At the HSE06+BSE level, LaAlIn2O6 in R-3 shows a refractive index at 589 nm with excitons of 2.051.